First-principles data

r²SCAN predicts that interstitial Be in Ta3Al2N in P4132 (remark: with one N atom pushed out of its site) has a volume that one added Be atom takes up of 13.8 Å³.
r²SCAN gives the Be(i) defect in In2NZr6 in Fm-3m, no. 225 a volume that one added Be atom takes up of 16.7 Å³ and a change of the cell's net moment with one Be atom added of -7.74 μB.